Calculations on Bi4SeS2 in R-3m with r2SCAN+D4, with independent particles yield a thin-film extinction coefficient (k) at λ = 248 nm of 2.71 and a refractive index n of the film at 248 nm of 1.06.
With r2SCAN, with independent particles, we obtain for K3Pt4Pb4 in I-43m a thin-film extinction coefficient (k) at λ = 248 nm of 1.58 and a refractive index n of the film at 248 nm of 1.41.
Calculations on Mn in Im-3m with r2SCAN, with independent particles yield a thin-film extinction coefficient (k) at λ = 248 nm of 2.95 and a refractive index n of the film at 248 nm of 1.92.
With r2SCAN+rVV10 with the gap of HSE06, with independent particles, we obtain for Sr2GeTe2S2 in P21/m a thin-film extinction coefficient (k) at λ = 248 nm of 1.43 and a refractive index n of the film at 248 nm of 3.02.
With r2SCAN, with independent particles, we obtain for Fe3Pt4Ga in Pmmm a thin-film extinction coefficient (k) at λ = 248 nm of 2.17 and a refractive index n of the film at 248 nm of 1.67.
Calculations on KGdW2O8 in C2/c with r2SCAN+U with the gap of HSE06, with independent particles yield a thin-film extinction coefficient (k) at λ = 248 nm of 0.00 and a refractive index n of the film at 248 nm of 2.63.